| Crystal | Symmetry | System | Theory | Electron affinity (EA) [eV] |
|---|---|---|---|---|
| La3SbO7(001) slab | Cmcm | top layer 2 O, then LaSb, from the bulk band edges | HSE06 | 2.11 |